Calculated properties

Compound, Case, Functional, Remark, Result
Hf–O bond rupture upon HF₂⁻ attack on the Hf-silicate model compound HfF₃-OSi(OH)₃ in aqueous media, "3 further explicit waters, etchant at 1 mol/L, a path on which the metal first binds the new group", r²SCAN-D4/SMD//B3LYP-D4, "this method missed its lab check; the change with temperature is unreliable; the metal has fewer neighbors than in many solids, so may react far more easily than its film; the metal may hold too few waters; ωB97M-V's barriers on metals are below measured ones; forms with a further bridge, which can be much lower, were left out", log10(k_Eyring/s⁻¹) per bond at 80 °C with 1 mol/L etchant 7.0
*CHCHCHCHCCC + *O → *CCHCHCHCCC + *OH on Mo(110), -, r²SCAN+rVV10//rev-vdW-DF2, not checked against measurements, reaction energy at infinite separation of the adsorbed species 0.66 eV